Simulation summary

the reaction RuCl4* + BH2* → RuCl3* + BH2Cl* on Ru(0001) by r²SCAN+rVV10//rev-vdW-DF2 (remark: the same calculation in rev-vdW-DF2 missed its lab check; further bonds break past the saddle; the top lies below the separated reactants or products) → ΔE‡ from the separately adsorbed reactants 0.51 eV
reaction MoHCp(CO)3* + O* → MoH(cyclo[CCHCHCHCH])(CO)3* + OH* on Mo(110) by rev-vdW-DF2 (remark: this method missed its lab check; a much lower path may exist) → ΔE‡ from the separately adsorbed reactants 3.01 eV
reaction Rh(C2H4)2(Cp)* + O* → Rh(C2H4)2* + cyclo[CH(O)CHCHCHCH]* on Rh(211) by RPBE//rev-vdW-DF2 (remark: the barrier may be far too high, as the path may not begin at the reactant's lowest pose; only an estimate, as no saddle converged) → ΔE‡ from the separately adsorbed reactants 0.54 eV